We ran DFT-r2SCAN on Ni5In2Sn (space group Cmmm) and found that its E_mix (ref. Ni5In3 and Ni5Sn3, both Cmmm) is -8.237 meV atom⁻¹.

We ran DFT-r2SCAN on S substituting for O (site 1 of 3) in FeSeO3F (space group P21/c) (1 in 24) (remark: not the ground state) and found that its ΔE_sub is 2.67 eV.

We ran MACE-MPA-0 (machine-learned potential) on a neutral Mg vacancy in MgLaPd2Zn (space group I-4m2) (25-atom cell, from the pure elements) and found that its formation enthalpy is 1.41 eV.

We ran DFT-PBEsol on the CoTi2S4(010) surface (space group C2/m) (5.0-Å-thick slab) and found that its surface energy per unit area is 1.07 J/m².